MgLiCuGeSTe3 in P1 by HSE06 hybrid DFT => volumetric mass density 4.505 g/cm³, average nearest-neighbor distance ⟨d<sub>NN</sub>⟩ 2.441 angstrom, a-axis lattice constant 6.027 angstrom, unit-cell parameter b 6.040 angstrom, unit-cell edge length c 7.195 angstrom, average Ge-site bond length (first coordination sphere) 2.274 angstrom
Na3Ag3Zn2NiO6 in P31m by r2SCAN meta-GGA => volumetric mass density 5.668 g/cm³, average nearest-neighbor distance ⟨d<sub>NN</sub>⟩ 2.086 angstrom, a-axis lattice constant 5.502 angstrom, unit-cell edge length c 7.577 angstrom, average nearest-neighbor distance at the 3-coordinate Ag site 2.292 angstrom
Zr2FeCoNi2GaAl in Pmm2 by r2SCAN meta-GGA => volumetric mass density 7.537 g/cm³, average nearest-neighbor distance ⟨d<sub>NN</sub>⟩ 2.624 angstrom, a-axis lattice constant 4.300 angstrom, unit-cell parameter b 4.305 angstrom, unit-cell edge length c 6.087 angstrom, average nearest-neighbor distance at the 8-coordinate Zr site 2.635 angstrom
BaInAlO4 in I4mm by DFT (PBEsol) => volumetric mass density 6.291 g/cm³, average nearest-neighbor distance ⟨d<sub>NN</sub>⟩ 1.981 angstrom, a-axis lattice constant 3.691 angstrom, unit-cell edge length c 13.30 angstrom, average nearest-neighbor distance at the 9-coordinate In site 2.501 angstrom
Re2Ir3Zn in P4/mmm by DFT (PBEsol) => volumetric mass density 19.95 g/cm³, average nearest-neighbor distance ⟨d<sub>NN</sub>⟩ 2.665 angstrom, a-axis lattice constant 2.741 angstrom, unit-cell edge length c 11.24 angstrom, average nearest-neighbor distance at the 12-coordinate Re site 2.708 angstrom
Cd<sub>5</sub>Al<sub>2</sub> in C2/c, no. 15 by r2SCAN meta-GGA => volumetric mass density 7.023 g/cm³, average nearest-neighbor distance ⟨d<sub>NN</sub>⟩ 2.918 angstrom, a-axis lattice constant 13.63 angstrom, unit-cell parameter b 5.240 angstrom, unit-cell edge length c 8.174 angstrom, cell angle beta (conventional cell) 93.50 °
Co2AgAl4 in R-3m, spins alternating (11-20) planes by DFT (PBEsol) => volumetric mass density 5.767 g/cm³, average nearest-neighbor distance ⟨d<sub>NN</sub>⟩ 2.472 angstrom
Cd<sub>5</sub>Hg<sub>2</sub>Se<sub>7</sub> in R3m, no. 160 by r2SCAN meta-GGA => volumetric mass density 6.173 g/cm³, average nearest-neighbor distance ⟨d<sub>NN</sub>⟩ 2.662 angstrom, a-axis lattice constant 4.354 angstrom, unit-cell edge length c 74.52 angstrom, average nearest-neighbor distance at the 4-coordinate Hg site 2.676 angstrom
LaYAl<sub>2</sub>O<sub>6</sub> in Pmma, no. 51, Pmma site ordering, fraction of unlike pairs = 67% by r2SCAN meta-GGA => volumetric mass density 5.967 g/cm³, average nearest-neighbor distance ⟨d<sub>NN</sub>⟩ 1.982 angstrom, a-axis lattice constant 7.467 angstrom, unit-cell parameter b 5.289 angstrom, unit-cell edge length c 5.324 angstrom
Y2Sb2Te3 in R-3m by r2SCAN+rVV10 => volumetric mass density 5.753 g/cm³, average nearest-neighbor distance ⟨d<sub>NN</sub>⟩ 3.014 angstrom, a-axis lattice constant 4.034 angstrom, unit-cell edge length c 49.40 angstrom, average nearest-neighbor distance at the 3-coordinate Y site 2.967 angstrom
Hf<sub>3</sub>Si<sub>2</sub> in P4/mbm, no. 127 by DFT (PBEsol) (remark: doubtful) => volumetric mass density 11.18 g/cm³ [observed: density 10.92 g/cm³ (U3Si2 type)]
In<sub>4</sub>AlN<sub>4</sub>As in R3m, no. 160 by r2SCAN meta-GGA => volumetric mass density 6.185 g/cm³, average nearest-neighbor distance ⟨d<sub>NN</sub>⟩ 2.132 angstrom, a-axis lattice constant 3.554 angstrom, unit-cell edge length c 45.45 angstrom, average nearest-neighbor distance at the 4-coordinate N site 2.142 angstrom
Rb<sub>2</sub>K<sub>2</sub>HgP<sub>2</sub> in R-3m, no. 166 by DFT (PBEsol) => volumetric mass density 3.290 g/cm³, average nearest-neighbor distance ⟨d<sub>NN</sub>⟩ 2.914 angstrom, a-axis lattice constant 5.786 angstrom, unit-cell edge length c 26.73 angstrom, average nearest-neighbor distance at the 2-coordinate Hg site 2.393 angstrom
ScBN<sub>2</sub> in C2/m, no. 12 by r2SCAN+rVV10 => volumetric mass density 3.777 g/cm³, average nearest-neighbor distance ⟨d<sub>NN</sub>⟩ 1.646 angstrom, a-axis lattice constant 11.15 angstrom, unit-cell parameter b 2.699 angstrom, unit-cell edge length c 5.442 angstrom, cell angle beta (conventional cell) 115.9 °
HfPtO4 in Cmmm by DFT (PBEsol) => volumetric mass density 10.43 g/cm³, average nearest-neighbor distance ⟨d<sub>NN</sub>⟩ 2.011 angstrom, a-axis lattice constant 6.572 angstrom, unit-cell parameter b 6.637 angstrom, unit-cell edge length c 3.194 angstrom, average nearest-neighbor distance at the 6-coordinate Hf site 2.066 angstrom
Al5PBi2Sb2 in I-4m2 by r2SCAN meta-GGA => volumetric mass density 4.834 g/cm³, average nearest-neighbor distance ⟨d<sub>NN</sub>⟩ 2.623 angstrom, a-axis lattice constant 4.318 angstrom, unit-cell edge length c 30.49 angstrom, average nearest-neighbor distance at the 4-coordinate Al site 2.646 angstrom
Mg<sub>2</sub>Pt<sub>9</sub>Ir in P4/mmm, no. 123 by r2SCAN meta-GGA => volumetric mass density 18.26 g/cm³, average nearest-neighbor distance ⟨d<sub>NN</sub>⟩ 2.766 angstrom, a-axis lattice constant 3.917 angstrom, unit-cell edge length c 11.84 angstrom, average nearest-neighbor distance at the 12-coordinate Ir site 2.773 angstrom
MgCoC<sub>4</sub>N<sub>4</sub>Se<sub>4</sub> in I-4, no. 82 by DFT (PBEsol) => volumetric mass density 2.836 g/cm³, average nearest-neighbor distance ⟨d<sub>NN</sub>⟩ 1.506 angstrom, a-axis lattice constant 11.11 angstrom, unit-cell edge length c 4.773 angstrom, average nearest-neighbor distance at the 4-coordinate Mg site 2.611 angstrom
Cd<sub>3</sub>N<sub>2</sub> in R-3c, no. 167 by r2SCAN meta-GGA => volumetric mass density 7.687 g/cm³, average nearest-neighbor distance ⟨d<sub>NN</sub>⟩ 2.264 angstrom, a-axis lattice constant 5.846 angstrom, unit-cell edge length c 15.99 angstrom, average nearest-neighbor distance at the 4-coordinate Cd site 2.355 angstrom [observed: Cd3N2 (Ia-3): density 7.67 g/cm³]
NbTiMoSe<sub>6</sub> in P3m1, no. 156 by rVV10 => volumetric mass density 5.922 g/cm³, average nearest-neighbor distance ⟨d<sub>NN</sub>⟩ 2.602 angstrom, a-axis lattice constant 3.465 angstrom, unit-cell edge length c 19.16 angstrom, average nearest-neighbor distance at the 3-coordinate Se site 2.603 angstrom
In6C3N2 in R-3m by r2SCAN meta-GGA => volumetric mass density 6.844 g/cm³, average nearest-neighbor distance ⟨d<sub>NN</sub>⟩ 2.174 angstrom, a-axis lattice constant 3.674 angstrom, unit-cell edge length c 46.88 angstrom, average In-site bond length (first coordination sphere) 2.194 angstrom
Sn7Si in P-4m2 by r2SCAN meta-GGA => volumetric mass density 5.374 g/cm³, average nearest-neighbor distance ⟨d<sub>NN</sub>⟩ 2.765 angstrom, a-axis lattice constant 4.539 angstrom, unit-cell edge length c 12.88 angstrom, average nearest-neighbor distance at the 4-coordinate Sn site 2.800 angstrom
lead manganese tungstate in #12 by r2SCAN meta-GGA => volumetric mass density 9.415 g/cm³, average nearest-neighbor distance ⟨d<sub>NN</sub>⟩ 2.084 angstrom, a-axis lattice constant 9.820 angstrom, unit-cell parameter b 5.698 angstrom, unit-cell edge length c 5.802 angstrom, cell angle beta (conventional cell) 125.5 °
W<sub>2</sub>CoNi<sub>2</sub>Si<sub>4</sub> in P3m1, no. 156 by r2SCAN meta-GGA => volumetric mass density 8.725 g/cm³, average nearest-neighbor distance ⟨d<sub>NN</sub>⟩ 2.335 angstrom, a-axis lattice constant 3.716 angstrom, unit-cell edge length c 10.45 angstrom, average nearest-neighbor distance at the 7-coordinate W site 2.556 angstrom